Computed values

compound	space group	system	theory	result
tetragonal Al1 Mo1 Nb1 Ti1	P4mm	-	HSE06 hybrid DFT	density of states within about 0.2 eV of the Fermi level 0.322 states/eV per atom; mean Fermi velocity 3.304 10⁵ m/s
Al5N2AsSb2	R3m	-	HSE06 hybrid DFT	density of states within about 0.2 eV of the Fermi level 0.202 states/eV per atom
trigonal Pt1 S2 Se2 Ti1	P-3m1	under 6 GPa pressure	HISS	density of states within about 0.2 eV of the Fermi level 0.064 states/eV per atom
VGeO4	I-4	-	PBEsol+SOC	density of states within about 0.2 eV of the Fermi level 0.437 states/eV per atom; largest spin moment on one atom 0.901 μB; largest orbital moment on one atom, in size 0.040 μB